Simulation summary

compound; system; theory; remark; result
surface formed by adsorbing HBr on bare MgO(100) at an areal density of 11.4 nm⁻²; lateral cell area of 1.41 nm²; r2SCAN+rVV10; a rebuilt layer, which a real surface needn't reach; "⟨q_Bader⟩ before modification, lifted surface Mg bonded to 3 added Br 1.74 e; mean q_Bader(Mg) after modification, lifted surface Mg bonded to 3 added Br atoms 1.72 e; d_avg of uncleaved magnesium–oxygen back bonds before the surface is modified (surface Mg subsequently raised and coordinated by 3 added Br) 2.098 Å; Mg–O bond length following modification, averaged over the intact back bonds of raised surface Mg bonded to 3 added Br 2.055 Å"
lone H adatom on free-standing phosphorene-like (puckered) monolayer GeSe; -; HSE06; such sites, shapes and spins missed their lab check; "perpendicular height of the H atom above the sheet's outermost atomic plane for q = 0 0.60 Å; Bader partial charge on the H atom, cell charge 0 -0.31 e; total spin moment, charge state -1 0.0 μ_B; shortest H–Ge bond length, charge state -1 1.54 Å; Bader partial charge on the H atom, cell charge -1 -0.31 e"
ClF3/a-InGaZnO4, clean amorphous surface; coverage 0.86 per nm², reacted: split into F2Cl (on In and O) and F (on Zn), 1 Cl-F bond opened; ωB97M-V//r2SCAN+rVV10; "not checked against measurements; one small patch, and a learned potential made the glass; other products may be lower"; reaction energy for chemisorption from the gas, with reaction at the surface (negative = exothermic) -2.92 eV
Si(111) with a single hydrogen atom chemisorbed on each first-layer silicon atom; etch step (*Si)GeH2Cl + HCl(g) → *SiH + GeH2Cl2(g) (HCl breaking the last Ge-Si back bond), periodic slab with a lateral area of 1.15 nm²; transition-state theory on HSE06-D3(BJ)//r2SCAN+rVV10; r2SCAN+rVV10 missed its lab check on barriers; "log10 of the forward rate per vacant site (s⁻¹) from the gas at a reactant partial pressure of 1 Torr and 25 °C -24.7; log10 of the forward rate per vacant site (s⁻¹) from the gas at a reactant partial pressure of 1 Torr and 250 °C -13.0; log10 of the forward rate per vacant site (s⁻¹) from the gas at a reactant partial pressure of 1 Torr and 600 °C -6.6; log10 of the rate constant in s⁻¹ for passage from the adsorbed state through the TS at 25 °C -19.7; log10 of the rate constant in s⁻¹ for passage from the adsorbed state through the TS at 250 °C -6.2; log10 of the rate constant in s⁻¹ for passage from the adsorbed state through the TS at 600 °C 1.0"
unimolecular decomposition of CoF4(g) to CoF3(g) and F(g); -; ωB97M-V//ωB97X-D3(BJ); not checked against measurements; bond dissociation energy at 0 K 1.51 eV
amorphous SiO2 with 4.1 OH/nm²; "reaction O-H* + MoO2Cl2 → O-MoO2Cl* + HCl at a full inhibitor layer of bis(dimethylamino)dimethylsilane (bound by SiMe2(NMe2)2 + H* → SiC4H12N* + C2H7N; 2.1 per nm²), 1.45 nm² supercell, gas pressure 10 Pa"; transition-state theory on optB88-vdW//r2SCAN+rVV10; "not checked against measurements; one patch of a glass that a learned potential made; the slab has a lower form; with estimated vibrations"; "activation energy of the reaction from the adsorbed state, from the local Arrhenius slope at 400 °C 0.87 eV; base-10 logarithm of the unimolecular rate constant from the adsorbed state in s⁻¹ at 400 °C 6.7; base-10 logarithm of the reverse rate coefficient in s⁻¹ at 400 °C 10.9; log10 of the reaction probability at 400 °C -4.6"
the reaction CH2OH* → HCHO* + H* on Si-terminated CoSi2(111); -; rev-vdW-DF2; not checked against measurements; energy change of the surface reaction, each species adsorbed on its own -0.39 eV
Ru(0001) with one hcp-bound O atom per four top-layer Ru atoms (2×2 periodicity); I atom (bonded to Si, and to Ru of the surface) of intact adsorbed SiH2I2, coverage 0.99 × 10¹⁴ cm⁻²; r2SCAN on r2SCAN+rVV10 geometries; at best metastable, as a reacted form is lower; "ground-state q_Bader(I) -0.24 e; q_Bader(I) with the core hole (hole charge included) 0.08 e; Bader electrons gained by the adsorbate upon core-hole creation (overestimates the charge transfer) 0.66"